Computed values

Formula, Symmetry, Case, Theory, Result, observed
Ca2 Hg1 S4 Zn1, I-42m, -, r2SCAN meta-GGA, bulk modulus 52 GPa, -
Hf1 Li2 O3(1 0 0), C2/m, -, r²SCAN+rVV10, ionization energy 6.2 eV, -
Hg3Bi4Sb2, P-1, -, HSE06 hybrid DFT, calculated band gap 0.0 eV, -
ScMo2O6, P21/c, (010) surface, r2SCAN meta-GGA, work function 5.5 eV, -
L21 Co2HfGa(2 1 0), -, -, r2SCAN meta-GGA, work function 4.0 eV, -
Ba-I, -, spin polarization neglected, r²SCAN+rVV10, density 3.63 g/cm³; cohesive energy 2.23 eV/atom; states at Fermi level 1.137 per eV per atom, "Ba (Im-3m): cohesive energy = 1.82 eV per atom (heat of atomization); Ba (bcc, Im-3m): density = 3.59 g/cm³ (293 K, X-ray diffraction)"
CsCl-type ScRh(2 1 1), -, -, r2SCAN meta-GGA, surface energy 2.0 J/m2, -
Ca1 F5 Sb1(0 1 1), Cmcm, -, r²SCAN+rVV10, surface energy 0.5 J/m2, -
Er2Ge2O7, Fd-3m, -, r2SCAN meta-GGA, electronic permittivity by r2SCAN 4.04, -
η2-CuAl(1 0 -1), -, -, r2SCAN meta-GGA, work function 4.4 eV, -
NbCoB2, Pnma, "(210) surface, no spin", DFT (PBEsol), work function 4.8 eV, -
Ag2 Hg1 S3 Se1 Si1, Cm, -, r²SCAN+rVV10, volume 23 Å³/atom, -